Computed values

At the r2SCAN+rVV10 level, the reaction MoCl5 → MoCl4* + Cl* at a full inhibitor layer of trimethylamine (bound by NMe3 → C3H8N* + ½ H2; 3.3 per nm²) on Mo(110) (clean surface) (slab cell with a surface area of 1.54 nm²) (remark: not checked against measurements; the inhibitors move aside, over an unknown barrier) shows a transition-state energy (relative to the separated reactants) of -4.44 eV, an activation barrier (from the adsorbed state) of 0.04 eV and a reaction energy (from the separated reactants to the adsorbed products) of -4.67 eV. According to r2SCAN+rVV10, the reaction [C4H9S]* + TaCl5 → Cl* + [C4H9S]TaCl4 at a full inhibitor layer of butanethiol (bound by BuSH → C4H9S* + ½ H2; 6.1 per nm²), less one molecule per cell, on Cu(111) (clean surface) (slab cell with a surface area of 1.48 nm²) (remark: not checked against measurements; from a constrained structure, not a true saddle; the top may be a constrained point on the way into the layer) has a transition-state energy (relative to the separated reactants) of 0.19 eV. At the r2SCAN on r2SCAN+rVV10 geometries level, the reaction Si-O + HF → Si-F + H-O of one molecule with one Si-O bond in Al2SiO5 in the amorphous state (average of 2 typical bonds) (remark: barely checked against measurements; a learned potential made the glass; probably about 0.2 eV too low, to judge by coupled cluster on molecules; the search is unsure in glasses with a metal; the molecule may have easier ways to react; at some sites it includes a lasting rearrangement of the glass) shows a transition-state energy (relative to the free gas and the empty glass) of 1.13 eV. At the r2SCAN+rVV10 level, the reaction Mo(C6H6)2 → Mo(C6H6)* + C6H6* at a full inhibitor layer of acetylacetone (enol) (bound by Hacac → C5H7O2* + ½ H2; 2.7 per nm²) on W(110) (clean surface) (slab cell with a surface area of 1.48 nm²) (remark: not checked against measurements; a structure isn't fully relaxed; from a constrained structure, not a true saddle; the inhibitors move aside, over an unknown barrier) shows a transition-state energy (relative to the separated reactants) of 5.34 eV, an activation barrier (from the adsorbed state) of 6.00 eV and a shift of the transition-state energy by the inhibitor (inhibited less uninhibited surface, each at its best site) of 9.05 eV. At the RPBE//r2SCAN+rVV10 level, the reaction O-H* + AlMe2(OiPr) → O-AlMe(OiPr)* + CH4 (AlMe2(OiPr) = isopropoxodimethylaluminium) on TiN(111) covered by a complete O layer continuing the N sublattice, with H on one third of the O atoms (slab cell with a surface area of 0.93 nm²) (remark: r2SCAN+rVV10 missed its lab check on barriers) shows a transition-state energy (relative to the separated reactants) of -0.29 eV. At the r2SCAN+rVV10 level, the reaction N-H* + Ru(EtCp)2 → N-Ru(EtCp)* + EtCpH (Ru(EtCp)2 = bis(ethylcyclopentadienyl)ruthenium) at a full inhibitor layer of trichloro(propyl)silane (bound by Si(nPr)Cl3 + H* → SiC3H7Cl2* + HCl; 2.6 per nm²) on amorphous Si3N4 with 4.3 NH2 and 4.3 NH per nm² (1.16 nm² cell) (remark: not checked against measurements; a higher saddle may lie on the way; its edge-sharing tetrahedra may be unusually reactive; one patch of a glass that a learned potential made; the slab has a lower form) shows a transition-state energy (relative to the separated reactants) of 3.38 eV, an activation barrier (from the adsorbed state) of 4.22 eV and a shift of the transition-state energy by the inhibitor (inhibited less uninhibited surface, each at its best site) of 1.76 eV. According to r2SCAN+rVV10, the reaction O-H* + MoO2Cl2 → O-MoO2Cl* + HCl at a full inhibitor layer of (diethylamino)trimethylsilane (bound by SiMe3(NEt2) + H* → SiC3H9* + C4H11N; 2.8 per nm²) on a-SiO2 with a surface OH coverage of 4.1 per nm² (slab cell with a surface area of 1.45 nm²) (remark: not checked against measurements; one patch of a glass that a learned potential made; the slab has a lower form) has a transition-state energy (relative to the separated reactants) of 0.72 eV, an activation barrier (from the adsorbed state) of 1.19 eV, a reaction energy (from the separated reactants to the adsorbed products) of 0.08 eV and a reaction energy (from the separated reactants to the separated products) of 0.28 eV. According to optB88-vdW//r2SCAN+rVV10, the reaction O-H* + HfCl4 → O-HfCl3* + HCl at a full inhibitor layer of bis(dimethylamino)dimethylsilane (bound by SiMe2(NMe2)2 + H* → SiC4H12N* + C2H7N; 1.8 per nm²) on a-Al2O3 with a surface OH coverage of 7.2 per nm² (slab cell with a surface area of 1.11 nm²) (remark: not checked against measurements; a lower path may exist; from a constrained structure, not a true saddle; one patch of a glass that a learned potential made; the slab has a lower form; the top may be a constrained point on the way into the layer) has a transition-state energy (relative to the separated reactants) of -0.44 eV and a shift of the transition-state energy by the inhibitor (inhibited less uninhibited surface, each at its best site) of 1.08 eV.